crystal & space group & theory & result \\
\hline
triclinic Cr(NH3)3Br3 & P-1, #2 & r2SCAN+U+rVV10 & formation energy -0.67 eV/atom \\
orthorhombic SrCuN & Pnma, #62 & r2SCAN & elastic constant (C11) 114 GPa; elastic constant (C12) 47.8 GPa; elastic constant (C13) 57.0 GPa; elastic constant (C22) 113 GPa; elastic constant (C23) 57.2 GPa; elastic constant (C33) 116 GPa \\
YIrP & P63/mmc & r2SCAN & nearest neighbours (Ir–P) 2.30 Å; nearest neighbours (Y–Ir) 3.09 Å \\
triclinic Na2Cu2Si4O11 & P-1, #2 & r2SCAN+U & quadrupole coupling size (Cu) 81.0 MHz; highest NQR line (Cu) 40.9 MHz \\
monoclinic AgAsO2 & C2, #5 & r2SCAN & energy above hull 53 meV/atom; cohesive energy 3.74 eV/atom; density 5.35 g/cm³ \\
tetragonal CuAlSnSe4 & I-4, #82 & r2SCAN+rVV10 & elastic constant (C11) 60.5 GPa; elastic constant (C12) 30.7 GPa; elastic constant (C13) 33.7 GPa; elastic constant (C33) 65.3 GPa; elastic constant (C44) 32.6 GPa; elastic constant (C66) 34.1 GPa \\
hexagonal CaZrCu4Al2 & P-6m2, #187 & r2SCAN & reflectance (450 nm) 49 %; reflectance (550 nm) 49 %; reflectance (633 nm) 48 %; reflectance (650 nm) 48 % \\
orthorhombic Ta4W3Al & Pmmm, #47 & r2SCAN & reflectance (450 nm) 53 %; reflectance (550 nm) 58 %; reflectance (633 nm) 62 %; reflectance (650 nm) 62 % \\